N11ScTi8 (#2) / DFT-r2SCAN / magnetic moment 0.00 μ_B/atom